DFT results

MnCl2(10-14), reaction Mn* + 2 Cl* + 2 H2(g) → Mn vacancy + MnH2(g) + 2 HCl(g) at a top Mn atom (originally bonded to 5 Cl), 1.58 nm² cell; rev-vdW-DF2//r2SCAN+rVV10 (remark: r2SCAN+rVV10 missed its lab check on which materials etch); ΔE_overall per atom removed: 5.99 eV
non-crystalline In-Ga oxide of metal composition In:Ga = 1:2, O atom (bonded to 2 In and 1 Ga; 3.34 Å from the defect) at interstitial H (charge -1; as a hydroxyl; nearest metals Ga at 2.5 Å, Ga at 2.6 Å, In at 2.6 Å, Ga at 2.8 Å and In at 2.8 Å); DFT (r2SCAN) (remark: such values missed their lab check; a learned potential made the glass; metals trap two of the electrons, and in HSE06 such forms are almost never as stable as charge +1; includes a lasting rearrangement of the glass); ¹⁷O quadrupolar coupling constant C_Q: 5.28 MHz; quadrupole asymmetry parameter η: 0.59